Calculated properties

Q: What does r2SCAN molecular dynamics give for one impact of a neutral 25 eV F atom on two-dimensional MoS2 monolayer (perpendicular impact on a slab at 0 K, lateral offsets of 1.44 and 1.89 Å from two uppermost S atoms, depth positive below the highest host atom and negative above) (remark: one trajectory, not a mean)?
A: The projectile depth in the 0.6 fs snapshot is -2.91 Å, the projectile depth in the 4.5 fs snapshot is -2.28 Å, the projectile depth in the 8.4 fs snapshot is -1.65 Å, the projectile depth in the 12.3 fs snapshot is -1.02 Å, the projectile depth in the 16.3 fs snapshot is -0.39 Å and the projectile depth in the 20.8 fs snapshot is 0.23 Å.

Task: estimate the HSE06 on r2SCAN geometries result for an In atom (with a share of the trapped electrons; neighbours O at 2.16, 2.18 and 2.21 Å; nearest metal Zn at 3.06 Å; 2.33 Å from the defect) at an O vacancy holding two H (charge 0; as one H on metal and a hydroxyl; the missing O was bonded to 2 In and 1 Ga; nearest metals Ga at 1.9 Å, In at 2.3 Å, In at 2.5 Å, Zn at 3.2 Å and Zn at 3.8 Å) in amorphous oxide with a metal composition of In:Ga:Zn = 5:1:6 (remark: such values missed their lab check, which had only other elements; a learned potential made the glass; it may ionize in a larger cell).
Answer: ¹¹⁵In quadrupole coupling C_Q (eQV_zz/h) -271 MHz and quadrupolar asymmetry parameter ηQ 0.52